Simulation summary

DFT (PBE) run on Nb3Ge (triniobium germanide) [Pm-3m, #221] finished: electronic DOS in a window of about ±0.2 eV centered on the Fermi energy = 0.875 states/eV per atom
PBEsol+SOC run on RhPt [P4/mmm, #123] finished: electronic DOS in a window of about ±0.2 eV centered on the Fermi energy = 1.569 states/eV per atom
PET-OMat-S (machine-learned potential) run on ordered VS1.5Se0.5 [P-3m1, #164] (remark: doubtful: it includes the strain energy of another functional's geometry) finished: formation enthalpy = -0.81 eV per atom
DFT (PBE) run on rock-salt lithium hydride, -3% biaxial strain parallel to (111) finished: calculated bandgap = 2.92 eV
DFT (PBE) run on TiO2 (titania) [P3221, #154] finished: static dielectric constant ε_0 = 8.5 [experimental value: TiO2 (rutile, P42/mnm): static permittivity 173 (single crystal, along the principal crystal axis)]
DFT (PBEsol) run on TaSiC2 [P63mc], -1.5% uniaxial strain along [1-100] finished: volume per atom = 12.1 Å3/atom
DFT (PBE) run on Cs2In2Br3F3 [R3m, #160] finished: average electron effective mass = 0.60 m_0
DFT (PBEsol) run on Ag2Ga2SeTe3 [Fmm2, #42] finished: D_calc = 7.058 g/cm3, average nearest-neighbor distance = 2.656 Å, unit-cell parameter a = 6.431 Å, cell length b = 11.46 Å, c-axis lattice parameter = 10.43 Å, average Ag-site bond length (10 nearest neighbors) = 3.250 Å
MACE-MPA-0 (machine-learned potential) run on Ti2VC3 [I4/mmm, #139] (remark: without LO-TO splitting) finished: maximum zone-center phonon frequency (no LO-TO splitting) = 640 cm^-1
DFT (PBE) run on V3Re2B [P4132] finished: calculated gap between occupied and unoccupied bands at the sampled k-points (may overestimate the band gap, reported as 0 below 0.1 eV) = 0.00 eV
optB88-vdW run on CoPt2NiAl4 [I4mm, #107] finished: electronic DOS in a window of about ±0.2 eV centered on the Fermi energy = 0.432 states/eV per atom, spin polarization around the Fermi energy = 7.90 %, maximum local spin moment = 0.480 Bohr magnetons
DFT (PBE) run on Mg3Cd3SeTe5 [P3m1, #156], +3% shear, axes [11-20] and [1-100] finished: harmonic mean of the directional hole effective masses = 0.316 m_0, strain energy = 1.213 meV/atom, shear stress σ_s = 0.378 GPa
HSE06@PBE run on Mg2SiO4 (dimagnesium silicate) [I-42d, #122] finished: calculated bandgap = 5.94 eV [experimental value: Mg2SiO4 (forsterite, Pnma): band gap 8.8 eV (298 K, approximate value)]
MACE-MPA-0 (machine-learned potential) run on CSi7 [R3, #146], uniaxial strain ∥ [11-20]: -1.5%, transverse dimensions constant finished: strain energy = 1.260 meV/atom, uniaxial stress σ (positive in tension) = -1.754 GPa
DFT-LDA run on SrFe2PbO6 [P4/mmm, #123], pressurized to 2 GPa finished: dilatation ΔV/V = -1.068 %
DFT (PBEsol) run on ZrVSiGe [Pmm2], -2.4% biaxial strain in the (001) plane finished: volume per atom = 15.8 Å3/atom